With r2SCANh, we obtain for orthorhombic CrFeNiO4 in No. 74 an Eg (r2SCANh) of 2.51 eV and an offset of the lowest direct bandgap above the fundamental bandgap with the r2SCANh hybrid functional of 0.09 eV.